Calculated properties

Within r2SCAN+rVV10, Np2O3Cl4 in P-1, No. 2 is found to have a formation energy per atom of -2.52 eV/atom.

Within DFT (r2SCAN), GaAu2Mg7 in P3m1, No. 156 is found to have a formation energy per atom of -0.33 eV/atom.

Within r2SCAN+U, Mn3O5F in Pmn2_1, No. 31 is found to have a formation energy per atom of -1.98 eV/atom.

Within r2SCAN+rVV10, TlAgScBr6 in C2 is found to have a formation energy per atom of -1.15 eV/atom.

Within DFT (r2SCAN), Pd3Mn in P6_3/mmc, No. 194 is found to have a formation energy per atom of -0.34 eV/atom.

InPt5Ba12 in C2/m, No. 12 was studied in r2SCAN+rVV10, where its formation energy per atom equals -0.58 eV/atom.

Within r2SCAN+rVV10, Y4GeBiSe2 in P2/m, No. 10 is found to have a formation energy per atom of -1.61 eV/atom.

Al4Zn3Ba in P4/mmm, No. 123 was studied in DFT (r2SCAN), where its formation energy per atom equals -0.18 eV/atom.

Ca2Ge(PO4)2·2H2O in P-1, No. 2 was studied in DFT (r2SCAN), where its formation energy per atom equals -2.14 eV/atom.

β-ErH2 was studied in DFT (r2SCAN), where its formation energy per atom equals -0.81 eV/atom. In the lab, ErH2 (Fm-3m) shows a formation enthalpy of -0.708 eV/atom (298 K).

Au6Mg5Ge in Cmmm, No. 65 was studied in DFT (r2SCAN), where its formation energy per atom equals -0.47 eV/atom.

Within DFT (r2SCAN), Pd6La2Sb in C2/m, No. 12 is found to have a formation energy per atom of -0.81 eV/atom.

CuLi3I4 in I-42m, No. 121 was studied in r2SCAN+rVV10, where its formation energy per atom equals -1.05 eV/atom.

Within DFT (r2SCAN), Ni3CoNb2 in P6_3/mmc, No. 194 is found to have a formation energy per atom of -0.14 eV/atom.

Within r2SCAN+rVV10, PuIBrCl in Imm2, No. 44 is found to have a formation energy per atom of -1.89 eV/atom.

CuPd2Ba4 in Cm, No. 8 was studied in DFT (r2SCAN), where its formation energy per atom equals -0.33 eV/atom.

SrGe2B2O8 in Pnma, No. 62 was studied in DFT (r2SCAN), where its formation energy per atom equals -2.42 eV/atom.

Within DFT (r2SCAN), Pt2V3Nb3 in R32, No. 155 is found to have a formation energy per atom of -0.45 eV/atom.

Ag3ZnSn in P21/m was studied in DFT (r2SCAN), where its formation energy per atom equals 0.04 eV/atom.

Within r2SCAN+U, LiFeH2P2O6 in I-42d, No. 122 is found to have a formation energy per atom of -1.91 eV/atom.

Within r2SCAN+U+rVV10, AmMnI6 in C2/m, No. 12 is found to have a formation energy per atom of -0.90 eV/atom.

Within DFT (r2SCAN), Sc2Pt2Ga3Ge in Cm is found to have a formation energy per atom of -0.92 eV/atom.

Within DFT (r2SCAN), Ga3AgY in I4mm, No. 107 is found to have a formation energy per atom of -0.44 eV/atom.

InScZnTe3 in Pnma, No. 62 was studied in r2SCAN+rVV10, where its formation energy per atom equals -0.80 eV/atom.

Zn5Pd4Rh in P4/mmm, No. 123 was studied in DFT (r2SCAN), where its formation energy per atom equals -0.58 eV/atom.

Within r2SCAN+rVV10, IrI2Br in C2/m is found to have a formation energy per atom of -0.26 eV/atom.

Within DFT (r2SCAN), ZrNi2 in Fd-3m is found to have a formation energy per atom of -0.39 eV/atom.

Within r2SCAN+rVV10, Cd3(TeO3)2Br2 in C2/m is found to have a formation energy per atom of -1.19 eV/atom.

SnBaNa2O4 in I-42m, No. 121 was studied in DFT (r2SCAN), where its formation energy per atom equals -2.07 eV/atom.

Within DFT (r2SCAN), La2V3Ge4 in P21/c is found to have a formation energy per atom of -0.55 eV/atom.

Within DFT (r2SCAN), Pt8PdRh4 in C2/m, No. 12 is found to have a formation energy per atom of -0.02 eV/atom.

InSr2N in P2_1/m, No. 11 was studied in r2SCAN+rVV10, where its formation energy per atom equals -0.62 eV/atom.